DFT results

According to ωB97X-D3(BJ), the reaction of WBr5 with CH3SH to form W(CH3S)Br4 and HBr in the gas phase has a W-S distance (new bond in the first product) of 2.23 Å, a W-S Mayer bond order (new bond in the first product) of 1.48, a Hirshfeld charge on the W in the first product of 0.37 e, a H-Br distance (new bond in the second product) of 1.42 Å and a H-Br Mayer bond order (new bond in the second product) of 0.99.